Relaxed structures from a DFT study of As on O's site in HfZrO4 (P-1)

They can include metastable forms and reference structures, such as a clean host or a free molecule. Learned potentials proposed many of the starting structures, and made any amorphous part.

A periodic cell (AsHf12O47Zr12, charge +6, atomic moments summing to 0.9 μB), relaxed in r2SCAN with forces of up to 0.37 eV/Å left:
72
Lattice="-6.0065 5.1987 -5.2178 -6.0416 -5.2094 -5.2139 -3.3502 0.0228 10.493" pbc="T T T"
O -8.597 -1.063 -7.184
Zr -10.264 0.134 -6.747
Hf -7.364 -2.429 -6.284
Hf -7.368 2.826 -6.346
O -9.022 1.661 -6.111
O -10.925 -1.299 -5.357
O -6.227 -3.923 -5.147
O -6.293 1.228 -5.105
O -11.346 1.274 -5.017
O -8.176 -1.677 -4.506
O -8.055 3.482 -4.489
Hf -9.712 2.441 -4.255
Hf -9.802 -2.869 -4.158
Hf -4.904 2.289 -4.092
Zr -12.002 -0.243 -3.761
Zr -6.951 -0.285 -3.728
O -8.782 0.871 -3.336
O -10.554 -1.451 -2.725
O -5.36 -1.366 -2.724
O -5.282 3.801 -2.749
O -5.755 -3.889 -2.481
O -5.904 1.304 -2.5
O -11.186 1.037 -2.046
O -7.682 -1.026 -1.853
O -2.528 -0.893 -1.866
O -7.583 4.252 -1.833
O -12.835 -0.908 -1.579
Zr -9.194 0.161 -1.479
Zr -4.236 0.222 -1.515
Hf -6.423 -2.433 -1.064
Hf -6.428 2.774 -1.074
O -2.996 1.658 -0.769
O -8.125 -3.531 -0.706
O -8.161 1.695 -0.706
As -12.043 0.346 -0.574
O -4.889 -1.302 -0.13
O -10.408 -1.215 -0.027
O -5.357 1.267 0.109
O -10.534 1.39 0.249
O -7.287 -1.669 0.766
O -7.181 3.498 0.849
Hf -8.876 -2.869 1.143
Hf -8.835 2.432 1.144
Zr -6.019 -0.244 1.48
Zr -0.849 -0.209 1.504
O -12.848 0.781 1.71
Zr -10.932 -0.104 1.848
O -2.512 0.923 1.837
O -7.759 -4.339 1.914
O -7.687 0.945 1.913
O -4.441 -1.527 2.479
O -9.595 3.871 2.514
O -9.466 -1.356 2.597
O -10.148 -3.823 2.719
O -4.842 1.209 2.689
O -9.962 1.367 2.827
O -6.688 -0.82 3.452
Zr -8.782 -5.019 3.66
Zr -3.197 0.204 3.708
Zr -8.371 0.234 3.822
Hf -5.458 2.557 4.01
Hf -5.461 -2.167 4.168
O -7.221 -3.549 4.463
O -7.218 1.832 4.607
O -3.967 -1.207 5.141
O -9.103 3.919 5.142
O -9.112 -1.299 5.182
O -4.457 1.343 5.326
O -6.381 -1.665 6.001
Hf -8.07 -2.757 6.405
Zr -5.218 -0.161 6.739
O -6.867 1.028 7.089

A periodic cell (AsHf12O47Zr12, charge +3), relaxed in r2SCAN with forces of up to 0.50 eV/Å left:
72
Lattice="-6.0065 5.1987 -5.2178 -6.0416 -5.2094 -5.2139 -3.3502 0.0228 10.493" pbc="T T T"
O -8.569 -1.056 -7.298
Zr -10.259 0.157 -6.752
Hf -7.355 -2.411 -6.34
Hf -7.466 2.786 -6.349
O -9.046 1.581 -5.979
O -10.898 -1.296 -5.357
O -6.26 -3.922 -5.172
O -6.258 1.188 -5.097
O -11.397 1.251 -5.092
O -8.161 -1.677 -4.531
O -8.173 3.469 -4.452
Hf -9.812 -2.832 -4.171
Hf -4.896 2.291 -4.122
Hf -9.825 2.356 -4.115
Zr -6.972 -0.27 -3.695
Zr -12.015 -0.183 -3.672
O -8.629 0.895 -3.349
O -5.286 3.842 -2.813
O -10.46 -1.367 -2.713
O -5.361 -1.353 -2.724
O -5.767 -3.878 -2.525
O -5.863 1.338 -2.49
O -10.932 1.336 -2.441
O -2.572 -0.922 -1.887
O -7.685 -0.964 -1.806
O -7.585 4.294 -1.836
O -12.767 -0.891 -1.677
Zr -9.321 0.225 -1.473
Zr -4.244 0.223 -1.512
Hf -6.454 -2.42 -1.072
Hf -6.435 2.809 -1.072
O -3.003 1.678 -0.794
O -8.153 -3.52 -0.747
O -8.104 1.714 -0.74
O -4.896 -1.309 -0.124
O -10.088 -1.336 -0.011
O -5.344 1.268 0.114
O -10.374 1.321 0.181
As -12.9 -0.12 0.257
O -7.22 -1.728 0.805
O -7.153 3.507 0.836
Hf -8.9 -2.842 1.107
Hf -8.828 2.436 1.124
Zr -6.002 -0.251 1.503
Zr -0.92 -0.233 1.452
Zr -10.793 -0.109 1.701
O -2.561 0.927 1.812
O -7.759 -4.322 1.894
O -7.689 0.912 1.902
O -12.735 1.012 1.875
O -4.415 -1.364 2.499
O -9.618 3.879 2.468
O -9.404 -1.357 2.603
O -10.139 -3.818 2.7
O -4.881 1.33 2.699
O -9.936 1.387 2.836
O -6.684 -0.897 3.467
Zr -8.697 -5.064 3.648
Zr -3.275 0.198 3.698
Zr -8.323 0.242 3.824
Hf -5.409 2.727 4.041
Hf -5.46 -2.36 4.166
O -7.086 -3.678 4.562
O -7.18 1.874 4.606
O -3.966 -1.263 5.118
O -9.309 3.81 5.076
O -9.109 -1.303 5.159
O -4.477 1.294 5.31
O -6.378 -1.677 5.99
Hf -8.099 -2.72 6.371
Zr -5.201 -0.185 6.706
O -6.871 1.008 7.071

A periodic cell (AsHf24O95Zr24, charge +3), relaxed in r2SCAN:
144
Lattice="4.2063 -10.4216 -5.2528 -4.2767 -10.3946 5.2606 -6.9153 -0.0147 -10.4522" pbc="T T T"
Zr -3.665 -10.662 -14.229
O -2.442 -9.075 -13.001
O -4.312 -11.294 -12.292
O -4.294 -6.051 -12.243
Zr -0.919 -10.226 -12.005
Hf -3.179 -12.808 -11.562
Hf -3.145 -7.611 -11.552
O -4.867 -13.912 -11.267
O -4.849 -8.686 -11.267
O -6.726 -16.933 -10.563
O -6.709 -11.7 -10.561
O -1.592 -11.697 -10.633
O -6.692 -6.507 -10.568
O -2.048 -9.139 -10.38
O -3.955 -17.341 -9.7
O -3.91 -12.149 -9.683
O -3.901 -6.928 -9.672
Hf -5.608 -13.237 -9.397
Hf -5.601 -8.027 -9.371
Hf -0.497 -8.029 -9.396
Hf -5.825 -2.914 -9.364
Hf -5.706 -18.344 -9.342
Zr -2.728 -15.843 -8.959
Zr -2.71 -10.638 -8.96
Zr -2.709 -5.419 -8.957
Zr -7.894 -15.833 -8.937
Zr -7.839 -10.602 -8.925
Zr -7.875 -5.504 -8.917
O -4.45 -14.745 -8.657
O 0.667 -9.516 -8.671
O -4.434 -9.536 -8.649
O -4.41 -4.19 -8.648
O -1.148 -11.775 -7.99
O -1.121 -6.559 -7.986
O -6.215 -1.365 -8.037
O -6.302 -16.959 -7.95
O -6.271 -11.775 -7.949
O -6.234 -6.559 -7.948
O -1.629 -9.055 -7.752
O -6.742 -14.273 -7.747
O -1.642 -14.278 -7.749
O -6.728 -9.059 -7.696
O -6.787 -3.873 -7.734
O 1.64 -11.324 -7.103
O -3.434 -6.078 -7.068
O -3.465 -16.538 -7.05
O -3.451 -11.312 -7.04
O -8.597 -6.206 -7.023
O -8.576 -11.299 -6.94
Zr -0.06 -10.186 -6.763
Zr -5.129 -4.953 -6.755
Zr -5.144 -15.42 -6.743
Zr -5.119 -10.174 -6.739
Hf -7.281 -12.89 -6.407
Hf -2.227 -7.575 -6.351
Hf -2.276 -18.001 -6.29
Hf -2.258 -12.813 -6.331
Hf -7.283 -7.564 -6.295
O -3.956 -19.174 -6.026
O -3.99 -13.892 -6.03
O -3.93 -8.655 -6.045
O 1.158 -8.692 -6.037
O -3.922 -3.507 -6.004
O -9.068 -13.736 -5.873
O -8.896 -8.91 -5.894
O -0.708 -11.701 -5.359
O -0.658 -6.477 -5.356
O -5.847 -16.891 -5.339
O -0.712 -16.91 -5.342
O -5.896 -11.738 -5.267
O -5.789 -6.46 -5.335
O -1.219 -14.354 -5.12
O -6.332 -14.319 -5.126
O -6.177 -9.087 -5.073
O -1.168 -9.124 -5.125
O -6.272 -3.914 -5.121
O -1.137 -3.913 -5.132
As -8.732 -10.536 -4.981
O -2.97 -6.895 -4.457
O -3.056 -1.661 -4.538
O -3.056 -17.347 -4.44
O 2.037 -12.165 -4.435
O -3.022 -12.144 -4.432
O 2.127 -6.934 -4.439
Hf 0.396 -8.012 -4.153
Hf -4.697 -13.254 -4.132
Hf 0.355 -13.254 -4.127
Hf -4.626 -7.966 -4.129
Hf -4.711 -2.821 -4.145
Zr -1.84 -15.847 -3.709
Zr -1.81 -10.636 -3.725
Zr -1.785 -5.397 -3.706
Zr -6.589 -10.518 -3.552
O 1.557 -14.762 -3.42
O -3.561 -14.749 -3.417
O -3.551 -9.543 -3.42
O 1.585 -9.516 -3.445
O -8.563 -9.424 -3.386
O -3.497 -4.267 -3.396
O -0.263 -16.978 -2.723
O -5.231 -11.793 -2.664
O -0.234 -11.767 -2.731
O -5.354 -6.551 -2.724
O -0.187 -6.52 -2.725
O -0.836 -19.449 -2.516
O -5.875 -14.254 -2.501
O -0.749 -14.268 -2.489
O -0.714 -9.033 -2.507
O -0.69 -3.839 -2.506
O -5.769 -9.025 -2.414
O -7.713 -11.43 -2.034
O -2.573 -16.487 -1.791
O -2.491 -11.275 -1.776
O -2.536 -6.098 -1.817
Zr -4.286 -15.381 -1.502
Zr 0.836 -15.408 -1.53
Zr 0.858 -10.187 -1.53
Zr -4.278 -5 -1.515
Zr 0.894 -4.971 -1.521
Zr -4.167 -10.188 -1.431
Hf -1.428 -17.998 -1.086
Hf -6.5 -12.813 -1.082
Hf -1.352 -12.8 -1.073
Hf -1.338 -7.574 -1.098
Hf -1.474 -2.428 -1.138
O -3.077 -13.87 -0.773
O -3.033 -8.671 -0.76
O -3.112 -3.517 -0.752
O 0.015 -1.396 -0.189
O -4.953 -11.68 -0.098
O -0.297 -19.52 0.076
O -0.276 -14.344 0.114
O -5.376 -9.117 0.146
O -0.259 -9.131 0.126
O -0.292 -3.995 0.104
O -2.125 -12.104 0.84
O -2.121 -6.947 0.793
Hf -3.843 -13.198 1.088
Hf -3.839 -8.005 1.116
Zr -6.133 -10.6 1.49
O -2.642 -14.663 1.871
O -2.674 -9.507 1.877
O -4.541 -11.738 2.467
Zr -3.601 -10.268 3.643

A periodic cell (AsHf12O47Zr12, charge +4, atomic moments summing to 0.7 μB), relaxed in r2SCAN with forces of up to 0.31 eV/Å left:
72
Lattice="-6.0065 5.1987 -5.2178 -6.0416 -5.2094 -5.2139 -3.3502 0.0228 10.493" pbc="T T T"
O -8.565 -1.043 -7.284
Zr -10.265 0.167 -6.75
Hf -7.364 -2.402 -6.319
Hf -7.431 2.8 -6.319
O -9.032 1.611 -6.01
O -10.9 -1.289 -5.35
O -6.238 -3.922 -5.184
O -6.254 1.224 -5.092
O -11.384 1.256 -5.096
O -8.158 -1.675 -4.521
O -8.122 3.46 -4.449
Hf -9.812 -2.834 -4.169
Hf -4.767 -2.729 -4.103
Hf -4.881 2.295 -4.096
Hf -9.812 2.365 -4.125
Zr -6.974 -0.251 -3.687
Zr -12.001 -0.179 -3.688
O -8.639 0.894 -3.352
O -5.274 3.851 -2.8
O -10.475 -1.374 -2.71
O -5.362 -1.344 -2.713
O -5.778 -3.869 -2.518
O -5.86 1.343 -2.483
O -10.944 1.33 -2.446
O -2.546 -0.914 -1.877
O -7.694 -0.955 -1.806
O -7.576 4.296 -1.824
O -12.758 -0.862 -1.637
Zr -9.332 0.215 -1.478
Zr -4.238 0.219 -1.503
Hf -6.46 -2.41 -1.073
Hf -6.434 2.804 -1.062
O -8.164 -3.509 -0.758
O -3.001 1.684 -0.793
O -8.122 1.715 -0.739
O -4.89 -1.308 -0.118
O -10.145 -1.343 0.011
O -5.345 1.268 0.114
As -12.824 -0.123 0.183
O -10.41 1.291 0.184
O -7.232 -1.723 0.797
O -7.154 3.502 0.857
Hf -8.91 -2.833 1.081
Hf -8.825 2.426 1.113
Zr -6.002 -0.255 1.5
Zr -0.912 -0.216 1.474
Zr -10.768 -0.109 1.758
O -2.561 0.921 1.812
O -12.788 0.968 1.829
O -7.766 -4.317 1.881
O -7.694 0.903 1.905
O -4.409 -1.377 2.5
O -9.617 3.876 2.468
O -9.398 -1.359 2.617
O -10.164 -3.803 2.673
O -4.878 1.309 2.686
O -9.931 1.387 2.844
O -6.683 -0.911 3.469
Zr -8.765 -5.019 3.564
Zr -3.271 0.181 3.696
Zr -8.306 0.244 3.838
Hf -5.408 2.678 4.028
Hf -5.457 -2.369 4.154
O -7.138 -3.739 4.566
O -7.176 1.874 4.608
O -3.978 -1.288 5.114
O -9.205 3.89 5.095
O -9.113 -1.285 5.171
O -4.479 1.27 5.295
O -6.387 -1.711 5.979
Zr -5.228 -0.208 6.69
O -6.876 0.987 7.066

A periodic cell (AsHf24O95Zr24, charge +4, atomic moments summing to 0.8 μB), relaxed in r2SCAN with forces of up to 0.11 eV/Å left:
144
Lattice="4.2063 -10.4216 -5.2528 -4.2767 -10.3946 5.2606 -6.9153 -0.0147 -10.4522" pbc="T T T"
Zr -3.656 -10.639 -14.204
O -2.45 -9.066 -12.99
O -4.304 -11.281 -12.279
O -4.292 -6.042 -12.233
Zr -0.927 -10.224 -11.996
Hf -3.175 -12.802 -11.55
Hf -3.149 -7.601 -11.538
O -4.867 -13.898 -11.264
O -4.853 -8.676 -11.258
O -6.726 -16.921 -10.551
O -1.589 -11.693 -10.62
O -6.687 -6.485 -10.554
O -6.705 -11.688 -10.55
O -2.047 -9.135 -10.372
O -3.955 -17.359 -9.702
O -3.905 -12.147 -9.67
O -3.897 -6.929 -9.657
Hf -5.598 -13.235 -9.392
Hf -5.595 -8.018 -9.362
Hf -0.499 -8.021 -9.387
Hf -5.711 -18.325 -9.322
Hf -5.802 -2.912 -9.334
Zr -2.725 -15.843 -8.953
Zr -7.892 -15.826 -8.927
Zr -7.822 -10.59 -8.929
Zr -2.707 -10.632 -8.948
Zr -7.867 -5.488 -8.91
Zr -2.701 -5.423 -8.945
O -4.445 -14.75 -8.656
O 0.657 -9.521 -8.672
O -4.446 -9.538 -8.638
O -4.398 -4.19 -8.635
O -1.145 -11.772 -7.976
O -1.116 -6.555 -7.975
O -6.203 -1.355 -8.023
O -6.302 -16.956 -7.932
O -6.29 -11.781 -7.935
O -6.23 -6.558 -7.934
O -6.728 -14.288 -7.748
O -1.644 -14.277 -7.741
O -6.744 -9.061 -7.679
O -1.632 -9.051 -7.74
O -6.778 -3.868 -7.721
O -3.462 -16.541 -7.05
O 1.672 -11.295 -7.084
O -3.428 -6.075 -7.053
O -3.456 -11.311 -7.028
O -8.597 -6.203 -7.018
O -8.565 -11.26 -6.877
Zr -0.055 -10.182 -6.753
Zr -5.132 -15.427 -6.736
Zr -5.121 -10.178 -6.729
Zr -5.123 -4.955 -6.741
Hf -7.278 -12.939 -6.404
Hf -2.277 -17.996 -6.278
Hf -2.251 -12.806 -6.323
Hf -7.28 -7.553 -6.293
Hf -2.225 -7.574 -6.339
O -3.953 -19.174 -6.027
O -3.989 -13.884 -6.024
O -3.946 -8.652 -6.031
O 1.157 -8.68 -6.033
O -3.922 -3.502 -5.998
O -9.061 -13.734 -5.866
O -8.949 -8.954 -5.882
O -5.843 -16.889 -5.327
O -0.709 -16.897 -5.334
O -0.697 -11.693 -5.349
O -5.792 -6.468 -5.329
O -0.66 -6.471 -5.347
O -5.944 -11.738 -5.24
O -6.328 -14.321 -5.121
O -1.194 -14.341 -5.115
As -8.641 -10.534 -5.061
O -6.213 -9.104 -5.06
O -1.166 -9.12 -5.116
O -6.271 -3.917 -5.114
O -1.134 -3.91 -5.127
O -3.059 -1.667 -4.526
O -3.05 -17.344 -4.43
O 2.093 -12.164 -4.435
O -3.02 -12.134 -4.426
O -2.967 -6.901 -4.437
O 2.127 -6.929 -4.43
Hf -4.688 -13.251 -4.128
Hf 0.375 -13.239 -4.127
Hf -4.625 -7.965 -4.121
Hf 0.393 -8.004 -4.143
Hf -4.719 -2.822 -4.135
Zr -1.835 -15.83 -3.7
Zr -1.801 -10.629 -3.715
Zr -1.785 -5.39 -3.698
Zr -6.57 -10.523 -3.494
O 1.565 -14.753 -3.42
O -3.559 -14.741 -3.414
O -8.608 -9.458 -3.417
O -3.552 -9.544 -3.406
O 1.588 -9.509 -3.44
O -3.504 -4.272 -3.398
O -0.253 -16.962 -2.712
O -0.217 -11.761 -2.727
O -5.35 -6.553 -2.714
O -0.185 -6.511 -2.717
O -5.217 -11.788 -2.646
O -0.863 -19.417 -2.535
O -0.739 -14.256 -2.486
O -5.875 -14.247 -2.5
O -0.71 -9.025 -2.498
O -0.681 -3.818 -2.497
O -5.765 -9.029 -2.406
O -7.707 -11.426 -2.019
O -2.566 -16.468 -1.78
O -2.473 -11.266 -1.758
O -2.524 -6.077 -1.801
Zr -4.286 -15.376 -1.497
Zr 0.84 -15.398 -1.523
Zr 0.86 -10.179 -1.522
Zr -4.265 -4.985 -1.513
Zr 0.899 -4.96 -1.511
Zr -4.144 -10.183 -1.412
Hf -1.442 -17.971 -1.069
Hf -6.494 -12.822 -1.063
Hf -1.34 -12.8 -1.063
Hf -1.325 -7.557 -1.091
Hf -1.439 -2.406 -1.111
O -3.073 -13.858 -0.764
O -3.026 -8.649 -0.76
O -3.091 -3.48 -0.769
O 0.126 -1.316 -0.166
O -4.951 -11.676 -0.085
O -0.276 -19.516 0.072
O -0.273 -14.335 0.122
O -5.372 -9.115 0.148
O -0.258 -9.119 0.136
O -0.283 -3.957 0.114
O -2.111 -6.937 0.803
O -2.12 -12.093 0.868
Hf -3.836 -13.194 1.09
Hf -3.837 -7.972 1.1
Zr -6.156 -10.599 1.478
O -2.638 -14.657 1.878
O -2.678 -9.491 1.881
O -4.536 -11.721 2.473
Zr -3.672 -10.209 3.571

A periodic cell (AsHf12O47Zr12, charge +1), relaxed in r2SCAN with forces of up to 0.66 eV/Å left:
72
Lattice="-6.0065 5.1987 -5.2178 -6.0416 -5.2094 -5.2139 -3.3502 0.0228 10.493" pbc="T T T"
O -8.504 -0.977 -7.156
Zr -10.24 0.169 -6.739
Hf -7.33 -2.403 -6.324
Hf -7.435 2.809 -6.342
O -9.066 1.644 -5.986
O -10.881 -1.302 -5.329
O -6.288 -3.927 -5.121
O -11.399 1.24 -5.091
O -6.259 1.243 -5.113
O -8.125 -1.72 -4.461
O -8.174 3.457 -4.419
Hf -9.798 -2.839 -4.164
Hf -4.802 2.328 -4.149
Hf -9.832 2.357 -4.112
Zr -6.93 -0.253 -3.699
Zr -12.007 -0.226 -3.678
O -8.65 0.868 -3.375
O -10.437 -1.382 -2.696
O -5.335 -1.377 -2.748
O -5.33 3.815 -2.74
O -5.785 -3.889 -2.511
O -5.842 1.321 -2.491
O -10.966 1.309 -2.435
O -2.557 -0.901 -1.863
O -12.806 -1.044 -1.756
O -7.643 -0.922 -1.782
O -7.61 4.297 -1.809
Zr -14.551 0.229 -1.494
Zr -9.329 0.232 -1.473
Zr -4.239 0.221 -1.523
Hf -6.444 -2.422 -1.092
Hf -6.424 2.806 -1.086
O -8.171 -3.495 -0.776
O -8.115 1.729 -0.776
O -3.01 1.704 -0.806
O -4.896 -1.302 -0.132
O -10.015 -1.326 -0.03
O -5.343 1.268 0.111
O -10.385 1.352 0.155
As -12.893 -0.545 0.36
O -7.188 -1.762 0.831
O -7.152 3.49 0.799
Hf -8.884 -2.842 1.128
Hf -8.856 2.466 1.111
Zr -6.014 -0.234 1.507
Zr -0.913 -0.241 1.474
Zr -10.833 -0.095 1.64
O -7.748 -4.372 1.832
O -7.734 0.895 1.838
O -2.59 0.884 1.8
O -12.782 0.921 1.904
O -4.44 -1.383 2.498
O -9.582 3.906 2.483
O -9.418 -1.351 2.579
O -10.102 -3.81 2.727
O -4.88 1.331 2.696
O -9.968 1.421 2.804
O -6.641 -0.767 3.484
Zr -3.294 0.184 3.708
Zr -8.371 0.249 3.798
Hf -5.404 2.713 4.07
Hf -5.575 -2.379 4.154
O -7.387 -3.26 4.321
O -7.186 1.776 4.55
O -3.983 -1.246 5.121
O -9.341 3.886 5.08
O -9.13 -1.251 5.172
O -4.465 1.301 5.337
O -6.321 -1.725 6.053
Hf -8.048 -2.786 6.309
Zr -5.146 -0.193 6.74
O -6.842 0.998 7.069

A periodic cell (AsHf12O47Zr12, charge +2, atomic moments summing to 0.7 μB), relaxed in r2SCAN with forces of up to 0.39 eV/Å left:
72
Lattice="-6.0065 5.1987 -5.2178 -6.0416 -5.2094 -5.2139 -3.3502 0.0228 10.493" pbc="T T T"
O -8.515 -0.993 -7.195
Zr -10.242 0.162 -6.732
Hf -7.342 -2.412 -6.327
Hf -7.427 2.809 -6.343
O -9.058 1.637 -6.013
O -10.889 -1.296 -5.339
O -6.303 -3.928 -5.14
O -11.393 1.242 -5.097
O -6.261 1.218 -5.102
O -8.14 -1.712 -4.482
O -8.158 3.455 -4.433
Hf -9.806 -2.84 -4.162
Hf -4.846 2.286 -4.119
Hf -9.827 2.362 -4.12
Zr -6.952 -0.268 -3.695
Zr -12.006 -0.209 -3.678
O -8.648 0.874 -3.375
O -5.297 3.822 -2.766
O -10.445 -1.378 -2.702
O -5.344 -1.371 -2.746
O -5.752 -3.889 -2.526
O -5.854 1.327 -2.488
O -10.956 1.321 -2.446
O -2.544 -0.896 -1.859
O -7.658 -0.934 -1.786
O -7.591 4.301 -1.811
O -12.761 -0.946 -1.69
Zr -9.331 0.231 -1.48
Zr -4.237 0.213 -1.519
Hf -6.443 -2.423 -1.093
Hf -6.434 2.803 -1.071
O -8.166 -3.5 -0.778
O -8.126 1.731 -0.765
O -3.019 1.703 -0.808
O -4.893 -1.307 -0.133
O -10.06 -1.324 -0.019
O -5.346 1.266 0.111
O -10.412 1.319 0.16
As -12.979 -0.449 0.405
O -7.193 -1.756 0.822
O -7.146 3.478 0.831
Hf -8.882 -2.847 1.111
Hf -8.858 2.458 1.112
Zr -6.011 -0.236 1.506
Zr -0.917 -0.236 1.471
Zr -10.793 -0.117 1.676
O -7.756 -4.37 1.831
O -12.75 0.907 1.834
O -2.584 0.89 1.8
O -7.73 0.895 1.855
O -4.431 -1.378 2.492
O -9.578 3.899 2.49
O -9.4 -1.353 2.59
O -10.108 -3.807 2.714
O -4.881 1.335 2.696
O -9.962 1.403 2.813
O -6.636 -0.772 3.492
Zr -8.577 -4.967 3.704
Zr -3.295 0.184 3.704
Zr -8.344 0.252 3.809
Hf -5.41 2.719 4.062
Hf -5.556 -2.377 4.154
O -7.346 -3.309 4.342
O -7.191 1.83 4.573
O -3.976 -1.257 5.124
O -9.295 3.85 5.094
O -9.128 -1.267 5.168
O -4.468 1.297 5.325
O -6.329 -1.72 6.053
Hf -8.067 -2.758 6.298
Zr -5.151 -0.196 6.732
O -6.852 0.986 7.067

A periodic cell (AsHf24O95Zr24, charge +2, atomic moments summing to 0.7 μB), relaxed in r2SCAN with forces of up to 0.14 eV/Å left:
144
Lattice="4.2063 -10.4216 -5.2528 -4.2767 -10.3946 5.2606 -6.9153 -0.0147 -10.4522" pbc="T T T"
Zr -3.671 -10.651 -14.211
O -2.433 -9.081 -13
O -4.323 -11.275 -12.272
O -4.297 -6.067 -12.255
Zr -0.918 -10.221 -11.978
Hf -3.179 -12.794 -11.554
Hf -3.139 -7.61 -11.568
O -4.891 -13.858 -11.277
O -4.853 -8.675 -11.268
O -6.754 -16.893 -10.555
O -6.715 -11.683 -10.552
O -1.589 -11.687 -10.607
O -6.695 -6.49 -10.566
O -2.051 -9.133 -10.368
O -3.909 -12.141 -9.665
O -3.903 -6.925 -9.671
O -3.924 -17.375 -9.64
Hf -5.686 -18.377 -9.413
Hf -5.612 -13.228 -9.391
Hf -5.611 -8.012 -9.367
Hf -0.495 -8.021 -9.388
Hf -5.783 -2.916 -9.353
Zr -2.724 -15.835 -8.957
Zr -7.886 -15.838 -8.935
Zr -7.841 -10.612 -8.922
Zr -2.72 -10.625 -8.945
Zr -7.872 -5.462 -8.915
Zr -2.713 -5.424 -8.948
O -4.458 -14.749 -8.671
O 0.664 -9.522 -8.682
O -4.452 -9.526 -8.644
O -4.404 -4.206 -8.635
O -6.294 -16.97 -7.965
O -1.155 -11.764 -7.978
O -6.249 -6.562 -7.95
O -1.126 -6.553 -7.982
O -6.233 -1.366 -7.993
O -6.263 -11.781 -7.936
O -6.745 -14.277 -7.743
O -1.646 -14.262 -7.743
O -6.763 -9.067 -7.688
O -1.635 -9.045 -7.744
O -6.776 -3.858 -7.722
O 1.645 -11.293 -7.079
O -3.44 -6.073 -7.053
O -3.449 -16.503 -7.03
O -3.459 -11.292 -7.024
O -8.534 -6.031 -6.981
O -8.581 -11.348 -6.94
Zr -5.151 -15.425 -6.751
Zr -0.06 -10.177 -6.761
Zr -5.148 -10.162 -6.732
Zr -5.152 -4.964 -6.736
Hf -7.291 -12.897 -6.388
Hf -2.278 -17.987 -6.286
Hf -2.27 -12.8 -6.326
Hf -7.389 -7.573 -6.301
Hf -2.238 -7.571 -6.339
O -9.168 -8.531 -6.102
O -3.978 -19.127 -6.037
O -4.007 -13.876 -6.033
O 1.087 -13.893 -6.03
O 1.137 -8.665 -6.048
O -3.948 -8.648 -6.038
O -3.937 -3.489 -6.004
O -9.072 -13.806 -5.896
O -0.721 -11.683 -5.353
O -0.675 -6.466 -5.352
O -5.851 -16.886 -5.34
O -0.711 -16.895 -5.332
O -5.89 -11.723 -5.267
O -5.805 -6.452 -5.324
O -6.335 -14.314 -5.108
O -1.222 -14.341 -5.118
O -6.223 -9.089 -5.082
O -1.179 -9.115 -5.119
O -6.282 -3.901 -5.113
O -1.137 -3.908 -5.116
As -8.821 -10.855 -4.818
O -3.024 -1.692 -4.474
O -3.052 -17.343 -4.425
O 2.039 -12.153 -4.43
O -3.024 -12.143 -4.42
O -2.979 -6.904 -4.436
O 2.11 -6.926 -4.44
Hf 0.39 -8.002 -4.151
Hf -4.702 -13.249 -4.123
Hf 0.351 -13.229 -4.135
Hf -4.661 -7.953 -4.137
Hf -4.711 -2.811 -4.132
Zr -1.836 -15.834 -3.701
Zr -1.823 -10.619 -3.716
Zr -1.792 -5.393 -3.698
Zr -6.605 -10.526 -3.566
O -3.57 -14.745 -3.419
O 1.533 -14.749 -3.444
O -8.579 -9.518 -3.414
O -3.577 -9.541 -3.424
O 1.566 -9.511 -3.442
O -3.52 -4.29 -3.405
O -0.256 -16.957 -2.717
O -5.241 -11.786 -2.658
O -0.244 -11.753 -2.726
O -5.352 -6.542 -2.713
O -0.203 -6.523 -2.726
O -0.817 -19.427 -2.509
O -5.88 -14.245 -2.488
O -0.763 -14.248 -2.491
O -0.732 -9.024 -2.499
O -0.696 -3.831 -2.501
O -5.793 -9.014 -2.422
O -7.674 -11.365 -1.92
O -2.574 -16.472 -1.786
O -2.501 -11.252 -1.763
O -2.527 -6.067 -1.787
Zr -4.29 -15.369 -1.494
Zr 0.831 -15.378 -1.525
Zr 0.848 -10.173 -1.522
Zr -4.276 -4.98 -1.505
Zr 0.895 -4.963 -1.519
Zr -4.184 -10.168 -1.428
Hf -1.427 -17.986 -1.082
Hf -6.502 -12.804 -1.053
Hf -1.363 -12.79 -1.067
Hf -1.341 -7.562 -1.084
Hf -1.444 -2.394 -1.132
O -3.092 -13.85 -0.779
O -3.052 -8.636 -0.771
O 0.028 -1.355 -0.171
O -4.946 -11.665 -0.082
O -0.357 -19.516 0.105
O -0.283 -14.321 0.119
O -0.264 -9.12 0.128
O -0.295 -3.963 0.105
O -5.386 -9.106 0.15
O -2.119 -12.12 0.842
O -2.105 -6.954 0.837
Hf -3.847 -13.183 1.112
Hf -3.836 -7.999 1.128
Zr -6.098 -10.596 1.525
O -2.681 -9.544 1.82
O -2.653 -14.671 1.861
O -4.52 -11.723 2.497
Zr -3.495 -10.162 3.7
